Lu:ZrO2 in the antipolar Pbca phase, 6.25 cation% Lu, with compensating V_O on 1.56% of O sites (clamped to the polar phase's (111) plane at -2% biaxial strain, in its own lowest orientation, one quasi-random Zr30Lu2O63 cell) was studied in r²SCAN+rVV10, where its volume per cation site equals 33.19 Å3 and its mean in-plane stress (tensile positive) equals -7.6 GPa.
Within r²SCAN+rVV10, w-AlN with 12.5% of the cation sites occupied by Mg and 12.5% by Zr (dopants filling adjacent c-planes in sequence) (stress-free, Al36Mg6Zr6N48 cell, uniform polarization reversal through the layered hexagonal structure) is found to have a transition-state volume per cation of 21.45 Å3, a c/a ratio at the transition state of 1.283 and a computed VBM–CBM gap (at the transition state) of 3.0 eV.